Formula; Case; Theory; Remark; Mean tilt of the tails from the surface normal [degrees]
unpassivated (10-10) face of wurtzite ZnO; ordered monolayer of the carboxylic acid C7H5F9O2 (R-COOH → RCOO* + H*, R = 1H,1H,2H,2H-perfluorohexyl, H* on a surface anion), 2.39 molecules/nm², 2 per cell; rev-vdW-DF2; "this kind of calculation missed its lab check; such tilts were far too large"; 58